Computed values

crystal, space group, case, method, remark, result
magnesium tetraphosphide, "P21/c, monoclinic", T/K = 300, r2SCAN, -, lattice thermal conductivity 7.7 W/(m K); isotopically pure lattice thermal conductivity 7.7 W/(m K); lattice thermal conductivity in 100 nm grains 4.8 W/(m K); lattice thermal diffusivity 4.4 mm²/s; isochoric heat capacity 1.76 MJ/(m³ K); heat capacity weighted anharmonic linewidth percent of frequency 1.1
YSnF7, "P21/c, monoclinic", T/K = 300, r2SCAN, -, lattice thermal conductivity (a) 2.4 W/(m K); lattice thermal conductivity (b) 2.3 W/(m K); lattice thermal conductivity (c) 2.5 W/(m K)
MnZr2TaO8, "C2/m, monoclinic", T/K = 600, r2SCAN+U, -, lattice thermal conductivity 3.7 W/(m K); isotopically pure lattice thermal conductivity 3.7 W/(m K); lattice thermal conductivity in 100 nm grains 3.2 W/(m K); lattice thermal diffusivity 1.2 mm²/s; isochoric heat capacity 3.19 MJ/(m³ K); heat capacity weighted anharmonic linewidth percent of frequency 6.4
calcium chlorite, "Ccce, orthorhombic", T/K = 300, r2SCAN+rVV10, -, lattice thermal conductivity (a) 6.1 W/(m K); lattice thermal conductivity (b) 1.3 W/(m K); lattice thermal conductivity (c) 5.0 W/(m K)
vanadium monosulfide, "P63/mmc, hexagonal", T/K = 600, r2SCAN, -, lattice thermal conductivity (a) 9.6 W/(m K); lattice thermal conductivity (b) 9.6 W/(m K); lattice thermal conductivity (c) 12 W/(m K)
RbGdS2, "R-3m, rhombohedral", T/K = 300, r2SCAN+rVV10, -, lattice thermal conductivity (a) 5.1 W/(m K); lattice thermal conductivity (b) 5.1 W/(m K); lattice thermal conductivity (c) 2.9 W/(m K)
Ba2Nb2O7, "Cmc21, orthorhombic", T/K = 600, r2SCAN, -, lattice thermal conductivity (a) 2.6 W/(m K); lattice thermal conductivity (b) 1.0 W/(m K); lattice thermal conductivity (c) 1.3 W/(m K)
MgPtTeO6, "P42nm, tetragonal", T/K = 600, r2SCAN, -, lattice thermal conductivity (a) 10 W/(m K); lattice thermal conductivity (b) 10 W/(m K); lattice thermal conductivity (c) 14 W/(m K)
Mg3MnO2(BO3)2, "C2/m, monoclinic", T/K = 600, r2SCAN+U, -, lattice thermal conductivity (a) 5.9 W/(m K); lattice thermal conductivity (b) 14 W/(m K); lattice thermal conductivity (c) 10 W/(m K)
NiCrO(PO4), "C2/c, monoclinic", T/K = 300, r2SCAN+U, -, lattice thermal conductivity (a) 15 W/(m K); lattice thermal conductivity (b) 15 W/(m K); lattice thermal conductivity (c) 11 W/(m K)
RbTmO2, "R-3m, rhombohedral", T/K = 600, r2SCAN, -, lattice thermal conductivity 4.0 W/(m K); isotopically pure lattice thermal conductivity 4.1 W/(m K); lattice thermal conductivity in 100 nm grains 3.4 W/(m K); lattice thermal diffusivity 1.7 mm²/s; isochoric heat capacity 2.44 MJ/(m³ K); heat capacity weighted anharmonic linewidth percent of frequency 4.1
AgMgPO4, "I-4, tetragonal", T/K = 300, r2SCAN, -, lattice thermal conductivity 2.0 W/(m K); isotopically pure lattice thermal conductivity 2.0 W/(m K); lattice thermal conductivity in 100 nm grains 1.5 W/(m K); lattice thermal diffusivity 1.0 mm²/s; isochoric heat capacity 2.00 MJ/(m³ K); heat capacity weighted anharmonic linewidth percent of frequency 4.4
LaCuW2O8, "P-1, triclinic", T/K = 300, r2SCAN, -, lattice thermal conductivity 1.8 W/(m K); isotopically pure lattice thermal conductivity 1.8 W/(m K); lattice thermal conductivity in 100 nm grains 1.4 W/(m K); lattice thermal diffusivity 0.75 mm²/s; isochoric heat capacity 2.33 MJ/(m³ K); heat capacity weighted anharmonic linewidth percent of frequency 4.0
RbEu2Br5, "I4/mcm, tetragonal", T/K = 300, r2SCAN+rVV10, -, lattice thermal conductivity 0.68 W/(m K); isotopically pure lattice thermal conductivity 0.68 W/(m K); lattice thermal conductivity in 100 nm grains 0.60 W/(m K); lattice thermal diffusivity 0.52 mm²/s; isochoric heat capacity 1.30 MJ/(m³ K); heat capacity weighted anharmonic linewidth percent of frequency 4.3
Ba3Fe3TaSi2O14, P321, at 300 K, r2SCAN+U, -, lattice thermal conductivity 2.0 W/(m K); isotopically pure lattice thermal conductivity 2.0 W/(m K); lattice thermal conductivity in 100 nm grains 1.6 W/(m K); lattice thermal diffusivity 0.94 mm²/s; isochoric heat capacity 2.13 MJ/(m³ K); heat capacity weighted anharmonic linewidth percent of frequency 3.0
Sr2FeCrAsO3, "P4/nmm, tetragonal", T/K = 600, r2SCAN, -, lattice thermal conductivity 2.9 W/(m K); isotopically pure lattice thermal conductivity 2.9 W/(m K); lattice thermal conductivity in 100 nm grains 2.2 W/(m K); lattice thermal diffusivity 1.1 mm²/s; isochoric heat capacity 2.60 MJ/(m³ K); heat capacity weighted anharmonic linewidth percent of frequency 4.0
FeF4, P21/c, at 300 K, r2SCAN+U+rVV10, -, lattice thermal conductivity (a) 1.6 W/(m K); lattice thermal conductivity (b) 3.3 W/(m K); lattice thermal conductivity (c) 4.2 W/(m K)
BaMg2S3, "Immm, orthorhombic", T/K = 300, r2SCAN, -, lattice thermal conductivity (a) 3.2 W/(m K); lattice thermal conductivity (b) 4.2 W/(m K); lattice thermal conductivity (c) 2.7 W/(m K)
Sr3Ge2P4, P21/c, at 300 K, r2SCAN+rVV10, -, lattice thermal conductivity (a) 4.4 W/(m K); lattice thermal conductivity (b) 4.0 W/(m K); lattice thermal conductivity (c) 5.2 W/(m K)
WMoSe4, "P-6m2, hexagonal", T/K = 300, r2SCAN+rVV10, -, lattice thermal conductivity 35 W/(m K); isotopically pure lattice thermal conductivity 38 W/(m K); lattice thermal conductivity in 100 nm grains 15 W/(m K); lattice thermal diffusivity 19 mm²/s; isochoric heat capacity 1.84 MJ/(m³ K); heat capacity weighted anharmonic linewidth percent of frequency 0.26
SrAgSeF, "P4/nmm, tetragonal", T/K = 300, r2SCAN, -, lattice thermal conductivity (a) 1.5 W/(m K); lattice thermal conductivity (b) 1.5 W/(m K); lattice thermal conductivity (c) 0.55 W/(m K)
BaSrMgP2, "Cmc21, orthorhombic", T/K = 600, r2SCAN+rVV10, -, lattice thermal conductivity (a) 2.2 W/(m K); lattice thermal conductivity (b) 1.2 W/(m K); lattice thermal conductivity (c) 1.5 W/(m K)
RbCr5S8, "C2/m, monoclinic", T/K = 300, r2SCAN, -, lattice thermal conductivity (a) 3.6 W/(m K); lattice thermal conductivity (b) 11 W/(m K); lattice thermal conductivity (c) 2.9 W/(m K)
Zr3O, R-3c, at 600 K, r2SCAN, "metallic, and in good metals electrons carry most of the heat; by r2SCAN, their part is 13 W/(m K) at 300 K; the lattice part leaves out scattering by electrons, so may be too high", lattice thermal conductivity 8.2 W/(m K); isotopically pure lattice thermal conductivity 8.7 W/(m K); lattice thermal conductivity in 100 nm grains 6.4 W/(m K); lattice thermal diffusivity 3.7 mm²/s; isochoric heat capacity 2.23 MJ/(m³ K); heat capacity weighted anharmonic linewidth percent of frequency 1.4